orthorhombic NaLiO$_8$Cl$_2$ (Amm2)
functional: DFT-PBE
remark: doubtful: the cell and its end members may not have kept one structure
energy of mixing from NaO4Cl and LiO4Cl in the Cmcm structure: 14.43 meV/atom